DFT results

WC run on thallium arsenic selenide (Tl₃AsSe₃) in R3m, rhombohedral, (112̄0) face, film thickness 14.7 Å finished: electron affinity (EA) = 3.7 eV
PBE0@PBE run on (110)-oriented β-yttrium disilicate surface in C2/m, monoclinic, film thickness 16.1 Å finished: electron affinity (EA) = 1.3 eV